r2SCAN+U predicts that Li2NiSn(PO4)2 [P21/m] has a mean Bader effective charge Q_B of Li of 0.91 e, a mean Bader effective charge Q_B of Ni of 1.42 e, a mean Bader effective charge Q_B of Sn of 1.53 e, a mean Bader effective charge Q_B of P of 3.85 e and a mean Bader effective charge Q_B of O of -1.56 e.

r²SCAN predicts that tetragonal Cu4YZn8 [I4/mmm] has an energy width ΔE of the hyperbolic window of 0.00 eV and a ⟨ε_2^inter⟩ (800–2500 nm) of 52.

r²SCAN predicts that monoclinic Al8VW2 [C2/m] has a mean atomic volume of 14.8 Å3/atom.

r²SCAN predicts that monoclinic Ba3In2Zn4 [C2/m] has an ε_2^inter(0.5 eV) of 61, an ε_2^inter(0.75 eV) of 41, an ε_2^inter(1 eV) of 36, an ε_2^inter(1.25 eV) of 29, an ε_2^inter(1.5 eV) of 22 and an ε_2^inter(2 eV) of 12.

r2SCAN+rVV10 gives rhombohedral AsCl6InK2 [R3] an enthalpy of formation of -1.44 eV per atom.

r²SCAN predicts that orthorhombic Au3CaSr [Cmcm] has a bare conduction-electron plasma energy E_p of 4.09 eV, a lowest of the three principal unscreened plasma energies of 3.73 eV, a lowest volume plasmon energy E_p of 7.79 eV, a plasmonic quality factor −ε_1/ε_2 at 633 nm of 0.50, a solar-weighted absorptance of an optically thick sample of 44 % and a luminous transmittance of a 10 nm thick film of 45 %.

r²SCAN predicts that orthorhombic CoInMg4 [Immm] (remark: metallic, and in good metals electrons carry most of the heat) has a B/G of 1.91, a longitudinal speed of sound of 4.71 km s⁻¹, a sound velocity v_T (shear mode) of 2.62 km s⁻¹, an average sound velocity of 2.91 km s⁻¹, a θ_D of 318 K and a minimum phonon thermal conductivity of 0.74 W/mK.

r2SCAN+rVV10 shifted to the HSE06 gap predicts that monoclinic C2H7N [P2_1/c] has a refractive index n for 589 nm light polarised at 10° to the c axis of 1.56, a n_b(589 nm) of 1.57 and a principal refractive index at 589 nm (14° from a) of 1.58.

HSE predicts that tetragonal BaSrTe2 [P4/mmm] has a theoretical E_g (direct) of 2.35 eV, a theoretical SOC-corrected band gap of 2.05 eV and a theoretical smallest direct gap including spin–orbit coupling (SOC) of 2.05 eV.

r²SCAN predicts that tetragonal BiPd4Sn3Sr2 [P-4m2] has a distance between the nearest palladium and tin atoms of 2.65 Å, a distance between the nearest palladium and bismuth atoms of 2.78 Å and a distance between the nearest strontium and palladium atoms of 3.50 Å.

r2SCAN+rVV10 predicts that monoclinic Br6CuOs [C2/m] has an electron band mass of 4.40 m0.

r²SCAN predicts that monoclinic Cu3LaSi2 [C2/m] has a real permittivity ε′ at 633 nm of 1.6 and an imaginary permittivity ε″ at 633 nm of 17.

r²SCAN predicts that tetragonal Al2Cu4Sr [I4/mcm] has an enthalpy of formation of -0.24 eV per atom.

r²SCAN predicts that cubic Ce6Mg23Sb [Fm-3m] has an ω_p of 1.87 eV, a root-mean-square Fermi velocity of 2.16 ×10⁵ m/s, a λ × ρ_0 of 33.7 ×10⁻¹⁶ Ω m² and a current spin polarisation P of -1 %.

r2SCAN shifted to the HSE06 gap gives Mg2SeS [I-42d] an energy at which direct absorption first reaches 1 per micrometre of 4.02 eV, a theoretical blueshift of the absorption onset from the bandgap of 0.06 eV, an energy at which direct absorption first reaches 10 per micrometre of 4.92 eV, a direct absorption coefficient at 589 nm of 0.00 per μm and an ideal solar cell efficiency η (thickness L = 0.5 μm, direct absorption) of 0.0 %.

r²SCAN predicts that cubic CoFeInTi [F-43m] has a mean atomic volume of 14.4 Å3/atom.

r2SCAN+rVV10 gives orthorhombic BaLiPuSe3 [Cmcm] a distance to the convex hull of 0.0 meV/atom, an E_coh of 4.59 eV per atom, a mass density of 6.37 g/cm^3 and a formation energy E_f calculated with spin–orbit coupling (SOC) of -1.970 eV per atom.

r²SCAN gives trigonal Mg3PtRh2 [P-3m1] a mean Bader atomic volume of magnesium of 5.1 Å3, a mean Bader atomic volume of rhodium of 23.7 Å3 and a mean Bader atomic volume of platinum of 26.9 Å3.

r²SCAN gives tetragonal Ir4Zn5 [I4/mmm] an ω_p of 5.14 eV, a root-mean-square Fermi velocity of 5.15 ×10⁵ m/s, a λ × ρ_0 of 10.3 ×10⁻¹⁶ Ω m², an ω_p,min of 4.98 eV, a maximum plasma frequency of 5.44 eV and a resistivity scaling figure of merit ρλ for the best axis of 9.62 ×10⁻¹⁶ Ω m².

r²SCAN predicts that trigonal Al2Y3Zn [P-3m1] has a mean Bader atomic volume of yttrium of 17.7 Å3, a mean Bader atomic volume of zinc of 25.7 Å3 and a mean Bader atomic volume of aluminum of 30.3 Å3.

r²SCAN predicts that Ba7Ti(BO3)6 [R-3] has a C15 of 0.3 GPa.

r²SCAN gives Na5EuTaP4 [Cc] a mean atomic volume of 24.5 Å3/atom.

r²SCAN predicts that hexagonal Fe3MgP4Ru3 [P-6m2] has a distance between the nearest ruthenium and phosphorus atoms of 2.31 Å, a distance between the nearest iron and phosphorus atoms of 2.38 Å and a distance between the nearest magnesium and phosphorus atoms of 2.77 Å.

r2SCAN+rVV10 predicts that Ba5Bi2Sb [Pbam] has an ω_p of 0.74 eV, a root-mean-square Fermi velocity of 3.23 ×10⁵ m/s, a λ × ρ_0 of 304 ×10⁻¹⁶ Ω m², an ω_p,min of 0.45 eV, a maximum plasma frequency of 0.95 eV and a resistivity scaling figure of merit ρλ for the best axis of 210 ×10⁻¹⁶ Ω m².

r²SCAN gives Sc8InGa2 [Immm] a mean atomic volume of 22.2 Å3/atom.

r2SCAN+U gives orthorhombic CaNiO9P2Sn [Pnma] an electron effective mass for density of states calculations of 0.58 m0, an effective density of states in the conduction band at room temperature of 1.1e+19 cm^-3, an energy separation to the next conduction band of the same spin of 0.37 eV, an effective mass of holes of 7.9 m0, a hole DOS mass m_dh of 9.7 m0 and an effective density of states in the valence band at room temperature of 7.6e+20 cm^-3.

r²SCAN predicts that CaRu4Si2 [Cmmm] has a shear elastic modulus of 121 GPa, an elastic modulus of 296 GPa, a Poisson's ratio ν of 0.22, a mass density of 7.59 g/cm^3, a B of 178 GPa and a universal anisotropic index of 0.12.

r2SCAN+U predicts that monoclinic CoNiO6Te2 [C2] has a C11 of 121 GPa, a C12 of 45.9 GPa, a C13 of 38.5 GPa, a C22 of 40.9 GPa, a C23 of 38.9 GPa and a C33 of 113 GPa.

r²SCAN predicts that monoclinic CeEr2HoN4 [P2/m] has a net magnetic moment excluding the Ho and Er 4f moments of 0.57 μB per formula unit, a μ₀M without Ho and Er 4f moments of 0.057 T and a Fermi-level spin polarisation, percent, with the Ho and Er 4f moments excluded of 70.

r²SCAN gives monoclinic Ag6Ge2O7 [P2_1] a shear elastic modulus of 14.4 GPa, an elastic modulus of 40.4 GPa, a Poisson's ratio ν of 0.40, a mass density of 6.89 g/cm^3, a B of 66.7 GPa and a universal anisotropic index of 1.1.

r2SCAN+U predicts that SrLaFe2O6 [R32] has a 2p orbital population per O atom (occupied states) of 5.1 and a band center ε_2p − E_F of occupied O states of -3.15 eV.

r²SCAN predicts that BaIr2Sn2 [I4/mmm] has a real permittivity ε′ at 633 nm of 2.6 and an imaginary permittivity ε″ at 633 nm of 16.